According to r2SCAN on r2SCAN+rVV10 geometries, an F atom (bonded to Mo, and to Al of the surface; one of 2 alike) of intact adsorbed MoF6 on bare, unpassivated (0001) surface of the α polymorph of Al<sub>2</sub>O<sub>3</sub> (adsorbate coverage of 0.73 per nm²) (remark: partly dissociated, with a bond stretched by over 18%; at best metastable, as a reacted form is lower; a bond of the surface opens) has a Bader charge on F in the ground state of -0.78 e, a Bader charge of F with the core hole (hole charge included) of -0.02 e, a screening electrons gained by the adsorbate with the core hole (Bader count, which overstates charge transfer) of 0.20 and a max–min spread in initial-state F 1s chemical shifts among like atoms of 0.08 eV.